PET-OMAD-S (machine-learned potential) run on tetragonal LiCo2SbSe4 in I-42m, biaxially strained by -1.5% in the (001) plane, cell otherwise fixed finished: energy relative to the unstrained cell = 3.347 meV/atom, mean in-plane stress, positive in tension = -1.689 GPa
PET-OMat-S (machine-learned potential) run on orthorhombic IrSiP in Pmn2_1, ε_biax = +0.75% in the (010) plane finished: energy relative to the unstrained cell = 1.713 meV/atom, mean in-plane stress, positive in tension = 2.288 GPa
CHGNet 0.3.0+D3(BJ) (machine-learned potential) run on monoclinic BiS2 in C2/m, uniaxial strain ε = +1.6% along [001] (remark: doubtful: it relaxed to a cell whose proportions differ from the given one's by over 8%) finished: energy relative to the unstrained cell = -1.284 meV/atom, uniaxial stress, positive in tension = 0.197 GPa
r²SCAN run on monoclinic Lu2AlNbO7 in Cm, ε_biax = +0.8% in the (001) plane finished: energy relative to the unstrained cell = 0.967 meV/atom, mean in-plane stress, positive in tension = 1.643 GPa
r²SCAN run on trigonal Be3Hg3SeTe5 in P3m1, +2% strain along the [0001] axis, no transverse cell relaxation finished: energy relative to the unstrained cell = 3.657 meV/atom, uniaxial stress, positive in tension = 2.130 GPa
PET-MAD-S 1.6 (machine-learned potential) run on Zn2In2GaGe in P1, +1.6% biaxial strain in the (001) plane (remark: doubtful) finished: energy relative to the unstrained cell = 2.351 meV/atom, mean in-plane stress, positive in tension = 1.162 GPa
PET-OMat-S+D3(BJ) (machine-learned potential) run on trigonal Ga7AlSe5S3 in P3m1, [1-100], [11-20] shear strain component = +6.75% finished: energy relative to the unstrained cell = 11.90 meV/atom, shear stress = 2.380 GPa
PET-OMat-S (machine-learned potential) run on monoclinic Sn3Ge7Si2 in Cm, ε_biax = -1% in the (010) plane finished: energy relative to the unstrained cell = 1.915 meV/atom, mean in-plane stress, positive in tension = -1.146 GPa
PET-OMat-S (machine-learned potential) run on Sr2Si3 in Cmcm, +1.2% biaxial strain in the (001) plane finished: energy relative to the unstrained cell = 1.543 meV/atom, mean in-plane stress, positive in tension = 0.825 GPa
MACE-MPA-0 (machine-learned potential) run on tetragonal GeS2 in I-42d, ε_biax = +2% in the (100) plane finished: energy relative to the unstrained cell = 3.542 meV/atom, mean in-plane stress, positive in tension = 1.085 GPa
PET-OMAD-S (machine-learned potential) run on tetragonal GaAl4As5 in I-4m2, uniaxial strain ε = +1% along [110] finished: energy relative to the unstrained cell = 0.494 meV/atom, uniaxial stress, positive in tension = 0.685 GPa
PET-OMAD-S (machine-learned potential) run on CaIn2Te4 in I422, -4.5% biaxial strain in the (001) plane, other dimensions held finished: energy relative to the unstrained cell = 28.42 meV/atom, mean in-plane stress, positive in tension = -3.515 GPa
HSE run on tetragonal RuAl2 in I4/mmm, ε_biax = -0.75% in the (100) plane finished: energy relative to the unstrained cell = 1.693 meV/atom, mean in-plane stress, positive in tension = -2.836 GPa
PET-OMAD-S (machine-learned potential) run on orthorhombic VCrB2 in Amm2, biaxially strained by +2.25% in the (001) plane, cell otherwise fixed finished: energy relative to the unstrained cell = 16.57 meV/atom, mean in-plane stress, positive in tension = 13.17 GPa
SevenNet-l3i5 (machine-learned potential) run on NbMoCr2N2 in P4mm, -1.5% biaxial strain in the (001) plane finished: energy relative to the unstrained cell = 6.173 meV/atom, mean in-plane stress, positive in tension = -5.783 GPa
GGA-PBEsol run on tetragonal SiS2, [110], [001] shear strain component = +2.4% finished: energy relative to the unstrained cell = 1.255 meV/atom, shear stress = 0.773 GPa
r²SCAN run on hexagonal MnNi6Zn in P-6m2, uniaxial strain ε = -2.4% along [1-100] (remark: doubtful) finished: energy relative to the unstrained cell = 4.545 meV/atom
PET-OMAD-S (machine-learned potential) run on tetragonal Pb4SnS4Te in I4mm, +1% strain along the [100] axis, no transverse cell relaxation finished: energy relative to the unstrained cell = 0.632 meV/atom, uniaxial stress, positive in tension = 0.712 GPa
r²SCAN run on orthorhombic CdZn2STe2 in C222, biaxially strained by +2% in the (001) plane, cell otherwise fixed finished: energy relative to the unstrained cell = 7.306 meV/atom, mean in-plane stress, positive in tension = 2.263 GPa
EAM (force field) run on orthorhombic Ti5Al in Cmmm, ε_biax = -0.8% in the (001) plane finished: energy relative to the unstrained cell = 0.980 meV/atom, mean in-plane stress, positive in tension = -1.161 GPa
PET-OMAD-S (machine-learned potential) run on MoPt3Cu2 in P4/mmm, -0.5% biaxial strain in the (001) plane finished: energy relative to the unstrained cell = 0.523 meV/atom, mean in-plane stress, positive in tension = -1.247 GPa
PET-OMat-S (machine-learned potential) run on inverse trirutile WV2O6, uniaxial strain ε = +0.75% along [100] finished: energy relative to the unstrained cell = 0.283 meV/atom, uniaxial stress, positive in tension = 1.086 GPa
MACE-MPA-0 (machine-learned potential) run on orthorhombic HfSiO4 in Cmmm, ε_biax = -1.2% in the (010) plane finished: energy relative to the unstrained cell = 6.621 meV/atom, mean in-plane stress, positive in tension = -8.943 GPa
MACE-MPA-0 (machine-learned potential) run on rhombohedral Sc4IrNi2Zn in R-3m, -1.5% strain along the [1-100] axis, no transverse cell relaxation finished: energy relative to the unstrained cell = 2.093 meV/atom, uniaxial stress, positive in tension = -2.695 GPa
r²SCAN run on Ge2Bi2Te5 in Cm, -0.8% biaxial strain in the (100) plane finished: energy relative to the unstrained cell = 1.263 meV/atom, mean in-plane stress, positive in tension = -0.710 GPa
Vashishta (force field) run on trigonal SiC in P3m1, uniaxial strain ε = +1% along [1-100] finished: energy relative to the unstrained cell = 1.032 meV/atom, uniaxial stress, positive in tension = 3.251 GPa
rev-vdW-DF2 run on monoclinic Sn2HfF8 in C2/m, ε_biax = +0.75% in the (001) plane finished: energy relative to the unstrained cell = 0.193 meV/atom, mean in-plane stress, positive in tension = 0.429 GPa
EAM (force field) run on A15 W, uniaxial strain ε = -1% along [111] finished: energy relative to the unstrained cell = 1.132 meV/atom, uniaxial stress, positive in tension = -2.339 GPa
vdW-DF run on trigonal In3AlNAs3 in P3m1, biaxially strained by +2.4% in the (0001) plane, cell otherwise fixed finished: energy relative to the unstrained cell = 10.91 meV/atom, mean in-plane stress, positive in tension = 2.623 GPa
r²SCAN run on orthorhombic Ti4Mn2Rh4Au2Al3Ga in Fmm2, uniaxial strain ε = -3% along [010] (remark: doubtful) finished: energy relative to the unstrained cell = 7.921 meV/atom
GGA-PBEsol run on CsNaMgPb in Ama2, +1.5% uniaxial strain along [001], other dimensions held finished: energy relative to the unstrained cell = 0.611 meV/atom, uniaxial stress, positive in tension = 0.374 GPa
SevenNet-l3i5 (machine-learned potential) run on orthorhombic GdCu2 in Imma, ε_biax = +3% in the (001) plane finished: energy relative to the unstrained cell = 7.547 meV/atom, mean in-plane stress, positive in tension = 2.191 GPa